Calculated properties

LAK on r2SCAN geometries gives an O atom (bonded to 2 In and 1 Zn; to 3 In and 1 Zn without the defect; 2.58 Å from the defect) at an O vacancy (charge +2; the missing O was bonded to 2 In and 2 Zn; nearest metals Zn at 2.3 Å, In at 2.5 Å, Zn at 3.1 Å, Ga at 3.3 Å and In at 3.3 Å) in low-density non-crystalline InGaZnO4 (mass density 5.24 g/cm³) (remark: such values missed their lab check; a learned potential made the glass) a ¹⁷O quadrupolar coupling constant C_Q of 4.27 MHz.

HSE06 on r2SCAN geometries predicts that an O atom (bonded to 3 Ga at 1.84 to 1.99 Å) in amorphous gallium-zinc oxide (2:1 Ga:Zn) (pristine, quenched model 1) (remark: such values missed their lab check; a learned potential made the glass) has a ¹⁷O quadrupolar coupling constant C_Q of 6.91 MHz.

r²SCAN predicts that an O atom (bonded to 1 In and 2 Ga; 3.03 Å from the defect) at interstitial H (charge -1; as H on metal; nearest metals Ga at 1.7 Å, In at 2.0 Å, Ga at 2.7 Å, In at 3.3 Å and In at 3.3 Å) in amorphous indium-gallium oxide (1:1 In:Ga) (remark: such values missed their lab check; a learned potential made the glass; usually not the lowest form at this charge) has a ¹⁷O quadrupolar coupling constant C_Q of 5.60 MHz and an EFG tensor asymmetry of 0.31.

LAK on r2SCAN geometries predicts that an O atom (bonded to 2 In and 2 Zn; 3.92 Å from the defect) at interstitial H (charge +1; as a hydroxyl; nearest metals Ga at 2.4 Å, In at 2.4 Å, In at 2.7 Å, Zn at 2.8 Å and Zn at 3.0 Å) in amorphous indium gallium zinc oxide with an atomic ratio of In:Ga:Zn = 2:1:2 (remark: such values missed their lab check; a learned potential made the glass) has a ¹⁷O quadrupolar coupling constant C_Q of -3.35 MHz.

r²SCAN gives an O atom (bonded to 1 In, 2 Ga and 1 Zn at 1.92 to 2.37 Å) in amorphous indium gallium zinc oxide with an atomic ratio of In:Ga:Zn = 3:2:1 (pristine, quenched model 1) (remark: such values missed their lab check; a learned potential made the glass) a ¹⁷O quadrupolar coupling constant C_Q of 2.88 MHz and an EFG tensor asymmetry of 0.82.

r²SCAN predicts that an O atom (bonded to 3 In and 1 Zn; 3.58 Å from the defect) at an O vacancy holding one H (charge -1; as H on metal; the missing O was bonded to 2 In and 2 Zn; nearest metals Ga at 1.6 Å, In at 1.6 Å, Zn at 2.1 Å, Ga at 3.2 Å and Zn at 3.4 Å) in amorphous indium gallium zinc oxide with an atomic ratio of In:Ga:Zn = 3:1:1 (remark: such values missed their lab check; a learned potential made the glass; it may ionize in a larger cell; metals trap two of the electrons, and in HSE06 such forms are almost never as stable as charge +1) has a ¹⁷O quadrupolar coupling constant C_Q of 2.10 MHz and an EFG tensor asymmetry of 0.10.

HSE06 on r2SCAN geometries predicts that an O atom (bonded to 1 In and 2 Ga; 2.53 Å from the defect) at interstitial H (charge +1; as a hydroxyl; nearest metals Ga at 2.5 Å, Ga at 2.5 Å, Ga at 2.7 Å, Ga at 2.7 Å and Ga at 2.8 Å) in amorphous indium gallium zinc oxide with an atomic ratio of In:Ga:Zn = 1:4:1 (remark: such values missed their lab check; a learned potential made the glass) has a ¹⁷O quadrupolar coupling constant C_Q of 5.84 MHz.

LAK on r2SCAN geometries gives an O atom (bonded to 4 In; 3.48 Å from the defect) at interstitial H (charge +1; as a hydroxyl; nearest metals In at 2.5 Å, In at 2.6 Å, In at 2.7 Å, In at 2.7 Å and In at 2.7 Å) in amorphous form of In2O3 (remark: such values missed their lab check; a learned potential made the glass) a ¹⁷O quadrupolar coupling constant C_Q of -2.25 MHz.